Simulation summary

1. intact O2 molecule in the interstitial space of amorphous In–Ga–Zn oxide (In/Ga/Zn = 5/1/6), void-adjacent site where it sits as triplet O2 in charge state 0, neither O bonded to a metal: r2SCAN (remark: a learned potential made the glass; not checked against measurements, and a related check on crystals missed; one site in one model; includes a lasting rearrangement of the glass) effective correlation energy U 0.10 eV
2. O interstitial in amorphous In-Ga-O (In:Ga = 1:5), site that forms a peroxide in charge state 0, with one O bonded to Ga at 2.00 and 2.02 Å and the other to Ga at 1.86 Å and In at 2.52 Å: HISS (remark: a learned potential made the glass; not checked against measurements, and a related check on crystals missed; a single hole may be bound too weakly; one site in one model) effective correlation energy U -1.52 eV
3. O interstitial in 2:3:1 (In:Ga:Zn) amorphous In-Ga-Zn oxide, where at net charge 0 the defect is a peroxide dumbbell, its two O ends bound to In at 2.11/2.17 Å and 2.12/2.12 Å respectively: r2SCAN (remark: a learned potential made the glass; not checked against measurements, and a related check on crystals missed; a single hole may be bound too weakly; one site in one model; a lower form of another sort isn't counted) effective correlation energy U -0.38 eV
4. C dangling bond (backed by three Si, a C adatom over a second-layer C) near the interface of SiO2 on the polar faces of 4H-SiC, 0.4 Å into the a-SiO2 from interface 1, (0001) Si face of 4H-SiC in contact with SiO2: r2SCAN (remark: one site in one model; the same calculation in HSE06 missed its lab check) effective correlation energy U (charge 0) 0.84 eV
5. an O vacancy near the interface of SiO2 on Si0.5Ge0.5(001) strained to Si, 4.5 Å into the amorphous SiO2 from interface 2, at a site bonded to 2 Si: TASK (remark: one site in one model; not converged with the cell's size; the same calculation in HSE06 missed its lab check) effective correlation energy U (charge +1) -2.17 eV
6. hole-induced peroxide defect (self-trapped holes, net charge +2) in amorphous In-Ga-Zn oxide of atomic ratio In:Ga:Zn = 1:2:1, on atoms up to a few Å from a valence-band-edge O atom initially bound to Zn (1.89 Å), Zn (1.92 Å) and Zn (1.94 Å): HISS (remark: a learned potential made the glass; not checked against measurements, and a related check on crystals missed; a single hole may be bound too weakly; one site in one model; includes a lasting rearrangement of the glass) effective correlation energy U -1.47 eV
7. N_O defect in a-In-Ga-O (In/Ga = 3/1), O site, d(In–O) = 2.14, 2.19, 2.28 Å in the defect-free cell: HISS (remark: a learned potential made the glass; not checked against measurements, and a related check on crystals missed; a single hole may be bound too weakly; one site in one model) effective correlation energy U -0.34 eV
8. a-InGaZnO4 (cooled at 270 K/ps) with interstitial O, at a site where it rests at charge 0 as a peroxide ion, with O bonded to Zn at 1.91 Å, Ga at 2.05 Å, and O bonded to Ga at 1.98 Å, Zn at 1.99 Å: r2SCAN (remark: a learned potential made the glass; not checked against measurements, and a related check on crystals missed; a single hole may be bound too weakly; one site in one model) effective correlation energy U 0.33 eV
9. nitrogen vacancy (V_N) in the vicinity of the SiO2/GaN(1-100) interface, 4.4-Å depth into GaN relative to interface 2, bonded to 4 Ga atoms: HSE06 (remark: one site in one model; this method missed its lab check) effective correlation energy U (charge +2) -0.04 eV, effective correlation energy U (charge +1) 2.64 eV, effective correlation energy U (charge 0) 0.17 eV
10. nitrogen substituting for oxygen in amorphous indium gallium zinc oxide (In:Ga:Zn = 1:1:4), O site originally coordinated by two Zn at 1.90 and 1.91 Å and one In at 2.07 Å: HSE06 (remark: a learned potential made the glass; not checked against measurements, and a related check on crystals missed; a single hole may be bound too weakly; one site in one model; may include the glass's own relaxation; includes a lasting rearrangement of the glass) effective correlation energy U 0.50 eV
11. O interstitial in 3:2:1 (In:Ga:Zn) amorphous In-Ga-Zn oxide, at a site where it rests at charge 0 as a peroxide ion, with O bonded to Ga at 1.97 Å, Ga at 2.02 Å, Zn at 2.15 Å, and O bonded to In at 2.18 Å, Zn at 2.24 Å: r2SCAN (remark: a learned potential made the glass; not checked against measurements, and a related check on crystals missed; a single hole may be bound too weakly; one site in one model) effective correlation energy U -0.25 eV
12. N on O's site in amorphous In-Ga oxide (In:Ga = 1:2), at an O site originally bonded to Ga at 1.79 Å, Ga at 1.83 Å: r2SCAN (remark: a learned potential made the glass; not checked against measurements, and a related check on crystals missed; a single hole may be bound too weakly; one site in one model) effective correlation energy U 0.18 eV